Simulation summary

Crystal & Symmetry & Case & Functional & Remark & Result \\
\hline
3C-SiC & F4̄3m & Pt interstitial, in the lowest form on its migration path & DFT-PBEsol & a rival form or path lies close; not checked against measurements & charge-state +2 relaxation volume, Fermi level pinned to the valence band edge 23.1 Å^3; relaxation volume at charge +2, Fermi level at the bottom of the conduction band 21.9 Å^3 \\
cubic diamond (C) & - & substitutional Pt impurity, in its lowest form at each charge & DFT-r2SCAN & - & charge-state -1 relaxation volume, Fermi level pinned to the valence band edge 15.5 Å^3; relaxation volume at charge -1, Fermi level at the bottom of the conduction band 14.7 Å^3; dE_f/dε_∥ ((001) biaxial strain, tension positive, charge state -1, E_F = E_VBM) -779 meV/%; slope of defect formation energy vs. tensile strain, uniaxial stress along [110], charge -1, Fermi level at the valence band edge -384 meV/% \\
diamond cubic Si & Fd-3m & Bi on Si's site next to S on Si's site, in its lowest form at each charge & DFT-HSE06 & - & charge-state +1 relaxation volume, Fermi level pinned to the valence band edge 12.7 Å^3; relaxation volume at charge +1, Fermi level at the bottom of the conduction band 9.9 Å^3; dE_f/dε_∥ ((001) biaxial strain, tension positive, charge state +1, E_F = E_VBM) -98 meV/%; strain derivative of the defect formation energy for uniaxial stress along [110] (tensile strain positive), charge state +1, E_F at the VBM, minimum over defect orientations -90 meV/%; maximum strain derivative of the defect formation energy over orientations, uniaxial tension along [110], charge state +1, Fermi level at the VBM -2 meV/% \\
rutile SnO₂ & - & substitutional Sb impurity at the Sn site next to a substitutional Zn impurity at the Sn site, in its lowest form at each charge & DD-r²SCAN & not checked against measurements & charge-state +1 relaxation volume, Fermi level pinned to the valence band edge -0.5 Å^3; relaxation volume at charge +1, Fermi level at the bottom of the conduction band 8.1 Å^3 \\